Simulation summary

With r²SCAN, we obtain for Cu2MnFeS4 (I-42m) (remark: the magnetic order is undecided) a magnetic moment of 0.08 μ_B/atom.